With r2SCAN ΔSCF on r2SCAN+rVV10 geometries, we obtain for a surface O atom (bonded to 3 Al, and to Cl of the adsorbate; 0.1 Å below the adsorbate-free surface's top heavy atom) beside reacted Cl2 (split into Cl (on O) and Cl (on Al)) on bare (0001) surface of α-Al2O3 (surface coverage 0.73 nm⁻²) (remark: its lab check passed, but had no case like this; other products may be lower) an initial-state component of the O 1s binding energy shift with respect to the substrate line of 3.00 eV.
Calculations on an O atom (bonded to Ru, and to In of the surface) of intact adsorbed RuO4 on bare amorphous InGaZnO4 (coverage 0.86 per nm²) with r2SCAN ΔSCF on r2SCAN+rVV10 geometries (remark: its lab check passed, but had no case like this; one small patch, and a learned potential made the glass) yield an initial-state component of the O 1s binding energy shift with respect to the substrate line of 1.44 eV.
Calculations on an O atom (bonded to 2 Si at 1.61 to 1.65 Å with an angle of 138°; 2.4 Å from the defect's centre; 0.3 Å into the amorphous SiO2 from the interface) at an O vacancy with added H (charge 0; spin moment 1 μB; 1.1 Å into the Si from the interface) in a stack of SiO2 on Si(001) (model 2) with PBEsol ΔSCF on HSE06 geometries (remark: atoms' shifts narrowly missed their lab check; one small model of the interface; the passivant doesn't stay bonded at the defect) yield an O 1s initial-state shift referenced to the same atom without the defect of 0.12 eV and a core-hole screening contribution to the O 1s shift with respect to the same atom in the absence of the defect of -0.20 eV.
With r2SCAN ΔSCF on r2SCAN+rVV10 geometries, we obtain for an O atom (bonded to C, and to Si of the surface) of intact adsorbed butanal on dried a-SiO2 with strained, exposed Si atoms and 1.4 free OH groups per nm² (surface coverage 0.69 nm⁻²) (remark: not checked against measurements; one small patch, and a learned potential made the glass; the surface is metastable, as it has a lower form; at best metastable, as a reacted form is lower) an initial-state part of the O 1s shift (relative to O bonded to C in gaseous butanal) of 3.55 eV.
Calculations on an O atom (in a molecule with no bond to the surface; bonded to H and C; donating an H bond to O) of intact adsorbed HCOOH on Si(100)-(2×1):H,OH with one of each on every dimer and all OH along the same edge of the row (surface coverage 0.85 nm⁻²) with r2SCAN ΔSCF on r2SCAN+rVV10 geometries (remark: not checked against measurements; at best metastable, as a reacted form is lower) yield an initial-state part of the O 1s shift (relative to O bonded to H and C in gaseous HCOOH) of -0.45 eV.
Calculations on an O atom (bonded to Ru; one of 2 alike) of intact adsorbed RuO4 on (-111)-oriented monoclinic HfO2 after surface hydroxylation (2.3 × 10¹⁴ terminal and 2.3 × 10¹⁴ bridging OH groups/cm²) (surface coverage 0.76 nm⁻²) with r2SCAN ΔSCF on r2SCAN+rVV10 geometries (remark: not checked against measurements) yield an O 1s XPS shift due to initial-state effects, relative to Ru-bound O in RuO4 vapor of -0.70 eV.
With PBEsol ΔSCF on HSE06 geometries, we obtain for an O atom (bonded to 3 Al at 1.71 to 1.87 Å; 2.7 Å from the defect's centre; 5.2 Å into the amorphous Al2O3 from the interface at the Ga face (0001) of Al0.25Ga0.75N) at an O vacancy (charge +1; spin moment 1 μB; 3.2 Å into the amorphous Al2O3 from the interface at the N face (000-1) of Al0.25Ga0.75N) in a stack of Al2O3 on Al0.25Ga0.75N(0001) (remark: atoms' shifts narrowly missed their lab check; one small model of the interface; the glass has partly ordered) an O 1s initial-state shift with respect to the average binding energy in the interior of the amorphous Al2O3 without the defect of 0.74 eV and an O 1s CLS, screening part (ref. mean line inside defect-free a-Al2O3) of 0.07 eV.
Calculations on a surface O atom (bonded to 2 Zr, and to Cl of the adsorbate; 0.1 Å above the adsorbate-free surface's top heavy atom) beside reacted Cl2 (split into Cl (on O) and Cl (on Zr)) on bare m-ZrO2(-111) surface (surface coverage 0.75 nm⁻²) with r2SCAN ΔSCF on r2SCAN+rVV10 geometries (remark: its lab check passed, but had no case like this; other products may be lower) yield an initial-state component of the O 1s binding energy shift with respect to the substrate line of 1.53 eV.